Simulation summary

Sc4Ge3 in I-43d, (321) surface
functional: DFT-r2SCAN
specific surface energy: 1.5 J/m2

γ-Ca2SiO4 (010) surface
functional: DFT-r2SCAN
specific surface energy: 1.2 J/m2

Mn4RuSiB2 (211) surface in I4/mcm
functional: DFT-r2SCAN
specific surface energy: 2.4 J/m2

TaNb2Re3 in Cmmm, (110) surface
functional: DFT-r2SCAN
specific surface energy: 3.6 J/m2

Mo2GeC in P63/mmc, (0001) surface
functional: DFT-r2SCAN
specific surface energy: 1.3 J/m2

RbHf2N3 (0001) surface in P-3m1
functional: DFT-PBEsol
remark: may be polar
specific surface energy: 1.9 J/m2

CaWN2 (10-1) surface in P2_1/m
functional: DFT-r2SCAN
specific surface energy: 0.9 J/m2

TbFeSi2 (001) surface in P2_1/m
functional: DFT-r2SCAN
specific surface energy: 1.6 J/m2

Ti2NiPd5 (001) surface in Cmcm, non-spin-polarized
functional: DFT-r2SCAN
specific surface energy: 1.8 J/m2

Sr2BeMnO5 (010) surface in Imma
functional: DFT-r2SCAN
specific surface energy: 0.5 J/m2

Bi6IrO12 (10-10) surface in R-3
functional: DFT-r2SCAN
specific surface energy: 0.4 J/m2